Calculated properties

With r2SCAN, we obtain for NaIn3S5 (space group Pbam) an elastic constant C11 of 95.6 GPa, an elastic constant C12 of 41.9 GPa, an elastic constant C13 of 30.6 GPa, an elastic constant C22 of 83.4 GPa, an elastic constant C23 of 36.3 GPa and an elastic constant C33 of 122 GPa.
Calculations on C10H16Ag2Br4N4 (space group P21/c) with r2SCAN+rVV10 yield an elastic constant C46 of 1.0 GPa.
With r2SCAN, we obtain for BeCdGe2P4 (space group I-4) an elastic constant C16 of 0.7 GPa.
Calculations on Ba4Bi2O9 (space group P-1) with r2SCAN yield an elastic constant C11 of 123 GPa, an elastic constant C12 of 71.3 GPa, an elastic constant C13 of 50.8 GPa, an elastic constant C22 of 139 GPa, an elastic constant C23 of 55.7 GPa and an elastic constant C33 of 101 GPa.
With r2SCAN+U, we obtain for SrCaCoF7 (space group Pnma) an elastic constant C44 of 26.1 GPa, an elastic constant C55 of 25.3 GPa and an elastic constant C66 of 10.8 GPa.
Calculations on Ca3Al2Ge3 (space group Pnma) with r2SCAN yield an elastic constant C11 of 94.6 GPa, an elastic constant C12 of 30.3 GPa, an elastic constant C13 of 23.5 GPa, an elastic constant C22 of 127 GPa, an elastic constant C23 of 34.4 GPa and an elastic constant C33 of 104 GPa.
Calculations on YbZn11 (space group I41/amd) with r2SCAN yield an elastic constant C11 of 166 GPa, an elastic constant C12 of 49.4 GPa, an elastic constant C13 of 50.0 GPa, an elastic constant C33 of 174 GPa, an elastic constant C44 of 56.5 GPa and an elastic constant C66 of 41.7 GPa.
Calculations on MgPd5Cu2 (space group I4/mmm) with r2SCAN yield an elastic constant C11 of 218 GPa, an elastic constant C12 of 106 GPa, an elastic constant C13 of 152 GPa, an elastic constant C33 of 177 GPa, an elastic constant C44 of 89.5 GPa and an elastic constant C66 of 48.0 GPa.